Calculated properties

| formula | symmetry | case | method | remark | result | experiment |
|---|---|---|---|---|---|---|
| BaSr<sub>2</sub>Zn | - | (110) slab, around 8 Å in thickness, indices relative to the ordered structure's axes, outermost Ba exchanged for La | optB88-vdW | - | workfunction 1.51 eV | - |
| Ti<sub>5</sub>TaAl<sub>6</sub> | Cmmm | vanadium substitutional on titanium (next to 8 Al, 1 Ta and 3 Ti), sublattice concentration 1/15 | HISS | - | N(E) within ~0.4 eV of E<sub>F</sub> 0.433 states/eV per atom | - |
| ScRh<sub>6</sub>Ga<sub>5</sub> | Cmmm | - | r²SCAN | - | N(E) within ~0.4 eV of E<sub>F</sub> 0.342 states/eV per atom | - |
| Zn<sub>8</sub>S<sub>3</sub>Se<sub>5</sub> | R3m | neutral sulfur vacancy (V<sub>S</sub>) (site 1 of 3), 48-atom cell, chemical potentials of the pure elements | MACE-MPA-0 (machine-learned potential) | - | defect formation enthalpy ΔH<sub>f</sub> 3.57 eV | - |
| (11-20) La<sub>2</sub>CoAlO<sub>6</sub> surface | R-3 | film 8.0 angstroms in thickness | r2SCAN+rVV10 | - | electron affinity 4.52 eV | - |
| (101) La<sub>4</sub>YIn<sub>5</sub> surface | P4/mmm | film 11.2 angstroms in thickness | r2SCAN+SOC | - | workfunction 3.23 eV | - |
| (101) Sc<sub>3</sub>Pt<sub>2</sub>In surface | P4/mmm | film 12.6 angstroms in thickness | r2SCAN+SOC | doubtful: it includes the strain energy of another functional's geometry | surface energy γ 1.52 J/m^2 | - |
| LuAgSn | - | (10-10) slab, ca. 8 Å thick, outermost silver exchanged for lithium | HSE | - | N(E) within ~0.2 eV of E<sub>F</sub> 0.487 states/eV per atom | - |
| TiCoGe | P31m | - | r²SCAN | doubtful: it relaxed to a cell whose proportions differ from the given one's by over 8% | N(E) within ~0.4 eV of E<sub>F</sub> 0.593 states/eV per atom; near-E<sub>F</sub> spin polarization 15.73 %; maximum local spin moment 1.391 μ_B | - |
| Sr<sub>5</sub>As<sub>3</sub> | P6<sub>3</sub>/mcm | silicon substitutional on arsenic (Si<sub>As</sub>), sublattice concentration 1/12 | r²SCAN | - | lattice parameter a 9.044 Å; unit-cell edge length c 7.267 Å; mean dopant–neighbour distance over the 7 closest atoms 3.246 Å; relative change in volume per atom 0.396 % | - |
| Ag4Al5 | P-1 | Li substituting for Ag (site 1 of 2), 1 in 16 | r²SCAN | - | lattice parameter a 4.949 Å; cell length b 5.008 Å; unit-cell edge length c 7.352 Å; mean dopant–neighbour distance over the 12 closest atoms 2.831 Å; relative change in volume per atom -0.406 % | - |
| Tl<sub>2</sub>Au<sub>4</sub>S<sub>3</sub> | Pmmn | - | SCAN0 | - | calculated widest band gap in the vicinity of the Fermi level 2.509 eV; calculated occupied-unoccupied gap 2.509 eV | Tl2Au4S3 (phase not stated): band gap = 1.63 eV (direct) |
| HfTi5C3 | C2/m | neutral Hf vacancy, 36-atom cell, from the pure elements | r²SCAN | - | defect formation enthalpy ΔH<sub>f</sub> 4.90 eV | - |
| Ag2CuSnTe4 | I-42m | neutral H interstitial, 32-atom cell, from the pure elements | SevenNet-l3i5 (machine-learned potential) | - | defect formation enthalpy ΔH<sub>f</sub> 0.42 eV | - |
| (010) Ga<sub>3</sub>AlSeTe<sub>5</sub> surface | Cm | film 8.3 angstroms in thickness | GAM | - | electron affinity 3.77 eV | - |
| (100) HfPd<sub>2</sub>Cu surface | I4/mmm | film 9.8 angstroms in thickness | r²SCAN | - | ⟨d<sub>NN</sub>⟩ 2.734 Å; slab thickness d between the centres of the outermost atoms 7.898 Å; shortest interatomic contact 2.708 Å | - |